Computed values

DFT-PBEsol run on HfW₂N (space group P4/nmm, tetragonal) finished: calculated band gap = 0.00 eV
DFT-HSE06 run on phi-AgIn₂ (space group I4/mcm, tetragonal), +0.75% [001] uniaxial strain finished: density of states within about 0.2 eV of the Fermi level = 0.336 states/eV per atom